Computed values

1. CsMnBi [P4/nmm]: r2SCAN+rVV10 ΔH<sub>f</sub> -0.40 eV atom⁻¹
2. KAlTe<sub>2</sub> [I-42d]: HSE06 volume per atom 36.8 Å^3/atom